DFT results

## tetragonal Al2Co4MnHf (P4/mmm)
r²SCAN results
net spin moment: 0.63 Bohr magnetons per atom

## MgPtH2 (R-3m)
r²SCAN results
net spin moment: 0.00 Bohr magnetons per atom

## triclinic Hf5Rb2Cs8O2F30 (P-1)
r2SCAN+rVV10 results
net spin moment: 0.00 Bohr magnetons per atom

## Gd2CuTiO6 (P21/m)
r2SCAN+U results
net spin moment: 0.00 Bohr magnetons per atom

## double perovskite TaAlCa2O6
r²SCAN results
net spin moment: 0.00 Bohr magnetons per atom

## tetragonal MoTi4N2 (I4/mmm)
r²SCAN results
net spin moment: 0.00 Bohr magnetons per atom

## rhombohedral AlCr4 (R-3m)
r²SCAN results
net spin moment: 0.00 Bohr magnetons per atom

## K7CaSc(CN2)6 (R3m)
r²SCAN results
net spin moment: 0.00 Bohr magnetons per atom

## Cu3HfTe3I (R3m)
r2SCAN+rVV10 results
net spin moment: 0.00 Bohr magnetons per atom

## rhombohedral ZnAcAsO (R-3m)
HSE results
net spin moment: 0.00 Bohr magnetons per atom

## tetragonal Zr4CN (I4_1md)
r²SCAN results
net spin moment: 0.00 Bohr magnetons per atom

## tetragonal Au2Bi4O9 (P-42_1c)
HSE results
net spin moment: 0.00 Bohr magnetons per atom

## TiWO5 (P21/c)
r²SCAN results
net spin moment: 0.00 Bohr magnetons per atom

## Hf2NiPdGe2 (P-4m2)
r²SCAN results
net spin moment: 0.00 Bohr magnetons per atom

## monoclinic Nb2TiO (C2)
r2SCAN+rVV10 results
net spin moment: 0.00 Bohr magnetons per atom

## tetragonal ordered ZnTe0.5S0.5 (I-42d)
r²SCAN results
net spin moment: 0.00 Bohr magnetons per atom